Crystal  Method  Remark  Adatom hop rate per path along the easy diffusion direction at 25 °C [s⁻¹]  Adatom hop rate per path along the easy diffusion direction at 100 °C [s⁻¹]  Adatom hop rate per path along the easy diffusion direction at 250 °C [s⁻¹]  Adatom hop rate per path along the easy diffusion direction at 400 °C [s⁻¹]
one Ir adatom on the Ru(0001) surface biaxially compressed by 1.5%  transition-state theory on PBEsol with r2SCAN+rVV10's prefactor  not checked against measurements  30000  1.2e+06  7.8e+07  7.9e+08
single Cu adatom on Cu(100) with a 3:1 Cu:W mixed surface layer  transition-state theory on PBEsol  not checked against measurements; the added element's arrangement is assumed  4600  280000  3.1e+07  4.3e+08